{"formula": "BiNbO4 (bismuth niobium oxide)", "sg": "C2/c, No. 15", "case": "start: r²SCAN, carriers: holes", "xc": "G₀W₀@r²SCAN", "hole mass mh at the G_0W_0 level (min. over directions) [m_e]": 0.53, "hole mass mh at the G_0W_0 level (max. over directions) [m_e]": 4.60, "assured hole DOS mass mdh from single-shot GW [m_e]": 1.63, "hole complexity factor (G0W0)": 3.2, "assured p-type complexity factor calculated with G0W0": 3.0}
{"formula": "ordered CdSb0.5As1.5", "sg": "C2, No. 5", "case": "start: r²SCAN, carriers: holes", "xc": "G₀W₀@r²SCAN", "hole mass mh at the G_0W_0 level (min. over directions) [m_e]": 0.18, "hole mass mh at the G_0W_0 level (max. over directions) [m_e]": 0.67, "assured hole DOS mass mdh from single-shot GW [m_e]": 0.28, "hole complexity factor (G0W0)": 1.1, "assured p-type complexity factor calculated with G0W0": 1.1}
{"formula": "RbNbS2 (rubidium niobium sulfide)", "sg": "P-6m2, No. 187", "case": "start: r²SCAN, carriers: holes", "xc": "G₀W₀@r²SCAN", "hole mass mh at the G_0W_0 level (min. over directions) [m_e]": 0.49, "hole mass mh at the G_0W_0 level (max. over directions) [m_e]": 0.76, "assured hole DOS mass mdh from single-shot GW [m_e]": 0.64, "hole complexity factor (G0W0)": 1.0, "assured p-type complexity factor calculated with G0W0": 1.0}
{"formula": "LiTaO2", "sg": "R3m", "case": "start: r²SCAN, carriers: holes", "xc": "G₀W₀@r²SCAN", "hole mass mh at the G_0W_0 level (min. over directions) [m_e]": 0.54, "hole mass mh at the G_0W_0 level (max. over directions) [m_e]": 0.92, "assured hole DOS mass mdh from single-shot GW [m_e]": 0.63, "hole complexity factor (G0W0)": 1.0, "assured p-type complexity factor calculated with G0W0": 1.0}
{"formula": "pyrochlore Y2Zr2O7", "case": "start: r²SCAN, carriers: holes", "xc": "G₀W₀@r²SCAN", "hole mass mh at the G_0W_0 level (min. over directions) [m_e]": 1.77, "hole mass mh at the G_0W_0 level (max. over directions) [m_e]": 1.77, "assured hole DOS mass mdh from single-shot GW [m_e]": 3.68, "hole complexity factor (G0W0)": 7.6, "assured p-type complexity factor calculated with G0W0": 2.4}
{"formula": "ScSiSe3", "sg": "P-31m, No. 162", "case": "start: r²SCAN, carriers: holes", "xc": "G₀W₀@r²SCAN", "hole mass mh at the G_0W_0 level (min. over directions) [m_e]": 0.90, "hole mass mh at the G_0W_0 level (max. over directions) [m_e]": 2.42, "assured hole DOS mass mdh from single-shot GW [m_e]": 2.49, "hole complexity factor (G0W0)": 4.6, "assured p-type complexity factor calculated with G0W0": 3.2}